DFT results

When a pair made of substitutional zinc on the aluminum site and substitutional silicon on the aluminum site in wurtzite AlN (#186) (q = 0, point group C1) is calculated with HSE06 at r2SCAN's lattice, the mean separation of the defect's silicon atom from 4 neighbouring nitrogen atoms is 1.771 Å.